compound  symmetry  case  functional  formation energy without structural relaxation [eV]  change in net magnetic moment [μB]
orthorhombic Gd₂TiO₅  Pnma  neutral V_{Gd}, Wyckoff position 4c at (0.11, 0.25, 0.22), Gd-rich limit  r²SCAN  15.61  6
LaPdIn4  Cmcm  neutral Pd vacancy, Pd-rich  r²SCAN  1.96  0.0